crystal; symmetry; theory; E_f [eV atom⁻¹]
H2 Ta1 V2; P-6m2; r2SCAN meta-GGA; -0.12